First-principles data

Task: estimate the r2SCAN meta-GGA result for C_{O}-H_{i} in m-hafnium oxide (charge +1, at a 3-fold site of O, C1 symmetry, local vibrational mode: the 2nd highest of 3, a bend or wag of H across its bond to C).
Answer: harmonic vibrational wavenumber 1371 cm^-1, harmonic vibrational frequency of the deuterated defect (H → D) 1021 cm^-1, harmonic LVM frequency (defect carbon as ¹³C instead of ¹²C) 1368 cm^-1 and harmonic vibrational frequency with ¹⁸O substituted for ¹⁶O at an O site 1.53 Å from the defect C atom 1367 cm^-1

Q: What does rev-vdW-DF2 give for the band of the antisymmetric deformation of CH3 bonded to Si (24 modes per cell) on α-cristobalite SiO2(101) with 2.4 OSiMe3 and 2.4 OH per nm² (1.6 nm² cell) (remark: such values missed their lab check in r2SCAN+rVV10; one of several forms of this termination)?
A: The intensity-weighted band centre (harmonic) is 1410 cm^-1.

Q: What does PBEsol at r2SCAN's lattice give for N_{Si}-O_{i} in diamond cubic silicon (#227) (charge -1, C1 symmetry, local vibrational mode: the 3rd highest of 4)?
A: The harmonic frequency calculated in the 64-atom host supercell with one k-point is 689 cm^-1.

Task: estimate the HSE06 at r2SCAN's lattice result for N on C's site next to interstitial O in 4H-SiC (P63mc) (4H polytype, charge -1, Cs symmetry, local vibrational mode: the 2nd highest of 2 found about its light atoms, mostly of atoms other than the defect's O and N, in a phonon gap) (remark: its lab check passed, but had no case like this; further local modes may be missing).
Answer: harmonic vibrational wavenumber 668 cm^-1

Task: estimate the rev-vdW-DF2 result for the band of the antisymmetric N-H stretch of hydrogen-bonded NH2 bonded to Si (one mode per cell) at the reacting site after the step N-H* + MoF6 → N-MoF5* + HF on β-Si3N4(0001) with NH2 and NH coverages of 6.0 and 6.0 nm⁻² (1.5 nm² cell) (remark: such values missed their lab check in r2SCAN+rVV10; the product may have lower forms).
Answer: ω_harm 3469 cm^-1

Q: What does r2SCAN meta-GGA give for C on Al's site next to Ca on Al's site in α-Al2O3 (R-3c) (charge 0, C1 symmetry, local vibrational mode: the highest of 3, mainly a stretch of O-C) (remark: its lab check passed, but had no case like this)?
A: The harmonic vibrational wavenumber is 1588 cm^-1, the harmonic LVM frequency (defect carbon as ¹³C instead of ¹²C) is 1545 cm^-1 and the harmonic vibrational frequency with ¹⁸O substituted for ¹⁶O at an O site 1.25 Å from the defect C atom is 1567 cm^-1.

Task: estimate the rev-vdW-DF2 result for the band of the antisymmetric N-H stretch of weakly hydrogen-bonded NH2 bonded to Al (6 modes per cell) at the reacting site before the step N-H* + MoO2Cl2 → N-MoO2Cl* + HCl on (10-10) surface of AlN with one NH2 group bonded to each outermost aluminum and one hydrogen atom to each outermost nitrogen (0.9 nm² cell).
Answer: intensity-weighted band centre (harmonic) 3443 cm^-1

Task: estimate the rev-vdW-DF2 result for the band of the bend of OH bonded to two Ga (mixed with the bend of OH bonded to Ga; the 4th highest in wavenumber of 6 such; 2 modes per cell) on hydroxylated β-Ga2O3(010) surface with 5.8 terminal and 5.8 bridging OH groups per nm² (1.4 nm² cell) (remark: such values missed their lab check in r2SCAN+rVV10).
Answer: intensity-weighted band centre (harmonic) 1052 cm^-1

Task: estimate the GGA-PBEsol result for the band of the Ge-H stretch of GeH bonded to three Ge (one mode per cell) at the reacting site before the step Ge-H* + HfCl4 → Ge-Cl* + HfHCl3 on H/Ge(100)-(2×1) at 1 ML coverage (one H on each dimerized Ge) (1.3 nm² cell).
Answer: ω_harm 1997 cm^-1